DFT results

crystal; space group; functional; formation energy per atom [eV atom⁻¹]
Hf₃Si₂; P4/mbm; r2SCAN+rVV10, corrected for spin-orbit coupling; -0.87
LaCuOSe (lanthanum copper oxyselenide); P4/nmm; DFT-PBEsol; -2.04